Task: estimate the DFT (PBEsol) result for KRhSe2 [R-3m].
Answer: cell volume per atom 22 Å^3/atom

Q: What does DFT (r2SCAN) give for Mg2Cd2SeS3 [Imm2]?
A: The directional harmonic mean hole mass ⟨1/mh*⟩⁻¹ is 0.466 m_e, the highest Γ-point phonon frequency of the simulation cell is 280.2 1/cm and the E_mix (ref. MgCdS2 and MgCdSe2, both I41/amd) is 10.33 meV atom⁻¹.

Task: estimate the mBEEF result for Ca4ClF3At4 [I-42m] (remark: doubtful: it includes the strain energy of another functional's geometry).
Answer: E_mix (ref. CaFAt and CaClAt, both P4/nmm) 43.84 meV atom⁻¹

Q: What does r2SCAN+rVV10 give for MgScNO [P4/mmm]?
A: The calculated energy band gap is 1.3 eV.